Ta5Mo4Co(110) surface (space group P4/mmm), t_film = 9.0 Å by DFT-PBEsol -> surface energy 2.85 J/m2
NdCu2In(110) surface (space group Fm-3m), t_film = 4.7 Å by MS-B86bl (remark: doubtful: it includes the strain energy of another functional's geometry) -> surface energy 0.71 J/m2
MnPt2Al(110) surface (space group P4/mmm), t_film = 8.0 Å by DFT-r2SCAN (remark: not the ground state) -> surface energy 1.76 J/m2
Nb2W2Mo3(001) surface (space group C2/m), t_film = 21.1 Å by DFT-PBEsol -> surface energy 3.63 J/m2
RhAg3Zn4(110) surface (space group P4/mmm), t_film = 8.6 Å by HISS (remark: doubtful: it includes the strain energy of another functional's geometry) -> surface energy 1.23 J/m2
MnFe3Ni(110) surface (space group I4mm), t_film = 9.8 Å by MEAM (force field) -> surface energy 2.02 J/m2
Pd4CuSn (space group C2/m), (010) surface, 8.6 Å film by DFT-r2SCAN -> surface energy 1.53 J/m2
V7Pt (space group I4/mmm), (100) surface, 8.4 Å film by DFT-PBEsol -> surface energy 2.89 J/m2
NiAuSn4(010) surface (space group P21/c), t_film = 12.7 Å by DFT-PBEsol -> surface energy 0.51 J/m2
Sc4STe5(010) surface (space group C2/m), t_film = 7.8 Å by MS-B86bl (remark: doubtful: it includes the strain energy of another functional's geometry) -> surface energy 0.41 J/m2
BaLa2Co(11-20) surface (space group P-3m1), t_film = 10.1 Å by DFT-HSE06 (remark: doubtful: it includes the strain energy of another functional's geometry) -> surface energy 0.67 J/m2
NiAs-type MgSe(10-10) surface, t_film = 10.0 Å by DFT-r2SCAN -> surface energy 0.68 J/m2
CuInS2 (space group Pna21), (010) surface, 15.5 Å film by DFT-r2SCAN -> surface energy 0.50 J/m2
TlSe-type TlS(100) surface, t_film = 3.8 Å by DFT-r2SCAN -> surface energy 0.23 J/m2
La3P2S(11-20) surface (space group P-3m1), t_film = 8.4 Å by r2SCAN+SOC -> surface energy 1.25 J/m2
HfCuGe2(100) surface (space group P4/nmm), t_film = 9.4 Å by DFT-PBEsol -> surface energy 1.91 J/m2
ScAgZn2 (space group F-43m), (110) surface, 4.5 Å film by DFT-HSE06 (remark: doubtful: it includes the strain energy of another functional's geometry) -> surface energy 1.05 J/m2
FePd6Zn5(100) surface (space group C2/m), t_film = 19.6 Å by DFT-PBEsol -> surface energy 1.45 J/m2
Ba4AgGe(001) surface (space group C2/c), t_film = 12.3 Å by PET-OMAD-S (machine-learned potential) -> surface energy 0.31 J/m2
Mg3Ir2RhGa3 (space group P-62m), (10-10) surface, 6.3 Å film by PET-OMAD-S (machine-learned potential) -> surface energy 1.64 J/m2
IrBiP(001) surface (space group P21/c), t_film = 8.8 Å by mBEEF (remark: doubtful: it includes the strain energy of another functional's geometry) -> surface energy 1.17 J/m2
TaCrB4(11-20) surface (space group P6/mmm), t_film = 7.6 Å by DFT-PBEsol -> surface energy 3.01 J/m2
Sr5Se4Te(100) surface (space group I4/m), t_film = 9.9 Å by GAM (remark: doubtful: it includes the strain energy of another functional's geometry) -> surface energy 0.44 J/m2
NiO2F(110) surface (space group C2221), t_film = 4.0 Å by SevenNet-0 (machine-learned potential) -> surface energy 0.36 J/m2